Simulation summary

formula & symmetry & method & states at the Fermi level [per eV per atom] \\
\hline
Sr2Ir2Zn & Immm & r²SCAN & 0.45 \\